DFT results

ruthenium in P6$_3$/mmc, periodically ordered alloy containing 1 S_Ru per 16 Ru lattice sites, neutral Ru15S cell of symmetry Pm
functional: GGA-PBEsol
lattice constant a$_{avg}$ expressed for the parent unit cell: 2.692 Å
mean host-cell lattice constant b: 2.704 Å
mean cell parameter c, normalised to the host cell: 4.258 Å
average angle γ of the host's unit cell: 120.03 degrees

AlN in P63mc, ordered alloy with O on 1 of 8 N sites, wurtzite structure, neutral Al8N7O cell of symmetry Cm
functional: RPBE
remark: may be of another magnetic state
lattice constant a$_{avg}$ expressed for the parent unit cell: 3.152 Å
mean cell parameter c, normalised to the host cell: 5.122 Å

titanium nitride in Fm-3m, periodically ordered alloy containing 1 Cl_N per 8 N lattice sites, neutral Ti8N7Cl cell of symmetry Fm-3m
functional: RPBE
lattice constant a$_{avg}$ expressed for the parent unit cell: 4.388 Å